Calculations on GaIn₂N₅Y₂ [R3̄m, rhombohedral] with DFT-PBEsol yield an εs of 45.9.

With DFT (r2SCAN), we obtain for potassium hexafluorotantalate [Fm3̄m, cubic] (keeping the RbTaF₆ lattice) an εs of 4.2.

With DFT (r2SCAN), we obtain for Li2MgGeS4 [I-4] an εs of 6.6.

Calculations on F₃SSe₂Y₃ [R32, rhombohedral] with r2SCAN+D3(BJ) yield an εs of 17.1.

Calculations on Cl₆InLi₂Rb [R3̄, rhombohedral] with r2SCAN+D3(BJ)-ATM yield an εs of 6.3.

With DFT-PBEsol, we obtain for Al2CS [I-42d] an εs of 10.7.

Calculations on Ba₂FO₃Sc [P4/nmm, tetragonal] (keeping the Ba₂YO₃F lattice) with DFT-PBEsol yield an εs of 58.0.

With DFT (r2SCAN), we obtain for AuO₂Sc [P6₃/mmc, hexagonal] an εs of 13.6.

With DFT (r2SCAN), we obtain for BaIn₄O₉Sr₂ [R32, rhombohedral] an εs of 18.8.

Calculations on AlCdSbTe [Cm, monoclinic] with DFT-PBEsol (remark: doubtful) yield an εs of 12.8.

Calculations on F₄MgRbTl [I4mm, tetragonal] (keeping the KMgTlF₄ lattice) with DFT (r2SCAN) yield an εs of 11.4.

Calculations on ordered Al₀.₅In₀.₅N [P4̄m2, tetragonal] (+1% uniaxial strain parallel to [100]) with DFT-PBEsol (remark: doubtful) yield an εs of 11.0.

Calculations on zinc(II) sulfide [P3m1, trigonal] (biaxially strained by +1% in the (112̄0) plane) with DFT (r2SCAN) yield an εs of 8.7. Measurements on unstrained ZnS (phase not stated) find a static permittivity of 8.3 (bulk value).

Calculations on AgBr₆LiSn₂ [R3, rhombohedral] (keeping the NaLiSn₂Br₆ lattice) with DFT (r2SCAN) yield an εs of 11.5.

Calculations on AgBaScSe₂Te [Cmc2₁, orthorhombic] with DFT-PBEsol (remark: doubtful) yield an εs of 26.5.

Calculations on ordered Cs₀.₂₅K₀.₂₅Rb₀.₅MgSb [I4mm, tetragonal] with DFT-PBEsol (remark: doubtful) yield an εs of 12.6.

Calculations on tetragonal barium peroxide (shear strain of +2.4% between the [001] and [110] directions) with DFT-PBEsol yield an εs of 16.1. Experimentally, unstrained BaO2 (C11, I4/mmm) has a static permittivity of 10.7 (at 2 MHz).

Calculations on Br₅Cs₄Tl [I4, tetragonal] (biaxially strained by +0.5% in the (001) plane) with DFT (r2SCAN) yield an εs of 8.0.

Calculations on Ca₂N₃Ta [C2/c, monoclinic] with r2SCAN+D3(BJ)-ATM yield an εs of 32.4.

Calculations on GaH₆Rb₃ [Fm3̄m, cubic] with DFT-PBEsol yield an εs of 13.7.

With DFT (r2SCAN), we obtain for Sc4S3O5 [Cm] an εs of 11.9.

With DFT-PBEsol, we obtain for Ca₂P₂Sr [P3̄m1, trigonal] an εs of 14.6.

With DFT (r2SCAN), we obtain for AgMgNaS₄Sn [I4̄, tetragonal] (+1.6% uniaxial strain parallel to [001]) an εs of 7.2.

Calculations on AsGaS₃Se [P1, triclinic] with DFT-PBEsol yield an εs of 11.3.

Calculations on ordered LiIn₀.₅Al₀.₅S₂ [I4̄, tetragonal] with DFT (r2SCAN) yield an εs of 7.1.

With DFT (r2SCAN), we obtain for F₄K₂O₂W [C2/m, monoclinic] (remark: doubtful: two programs disagree under PBEsol) an εs of 10.1.

Calculations on thortveitite (scandium disilicate) (biaxially strained by -2.4% in the (001) plane) with DFT-PBEsol yield an εs of 10.7.

Calculations on AgAs₄Ba₂Li₃Sr₂ [Imm2, orthorhombic] with DFT (r2SCAN) (remark: doubtful) yield an εs of 21.2.

Calculations on CaCsH₄Rb [I4mm, tetragonal] with r2SCAN+D4 yield an εs of 8.2.

Calculations on Al₄BSb₅ [Cm, monoclinic] with DFT (r2SCAN) (remark: doubtful) yield an εs of 12.3.

Calculations on rhombohedral silver fulminate (AgCNO) with DFT (r2SCAN) yield an εs of 6.4.

With r2SCAN+D3(BJ), we obtain for anticotunnite lithium sulphide (biaxially strained by -1.5% in the (100) plane) an εs of 11.9.